Calculated properties

Compound & Space group & Case & Method & Result \\
\hline
quartz (silica) & P3$_{2}$21 & defect pair of interstitial sodium and a carbon dopant on an oxygen site, q = -1 & r2SCAN & Bader charge of Si (one atom 0.7 Å from the defect's centre) 3.13 e; Bader charge of O (one atom 1.2 Å from the defect's centre) -1.65 e; Bader charge of O (one atom 1.5 Å from the defect's centre) -1.64 e; Bader charge of O (one atom 1.9 Å from the defect's centre) -1.63 e; Bader charge of O (one atom 2.9 Å from the defect's centre) -1.57 e; Bader charge of O (one atom 3.2 Å from the defect's centre) -1.64 e \\
bare Si(100) in the p(2×2) buckled-dimer reconstruction & - & surface Si atom (bonded to 3 Si, and to Cl of the adsorbate; 0.4 Å below the adsorbate-free surface's top heavy atom; one of 2 alike) beside intact adsorbed AlCl3, surface coverage 0.85 nm⁻² & r2SCAN on r2SCAN+rVV10 geometries & Bader charge of Si (ground state) 0.08 e; Bader charge of Si (with the core hole, counting its charge) -0.73 e \\